Simulation summary

We ran DFT-PBEsol on Cs₂TeCl₆ (Fm-3m) (on the lattice of Rb2TeCl6) and found that its lowest zone-center optical phonon frequency (negative if imaginary) is 49.78 cm-1. When WMn₃Co₄P₄ (Pm) is calculated with SevenNet-0 (machine-learned potential), the B_0 is 151 GPa.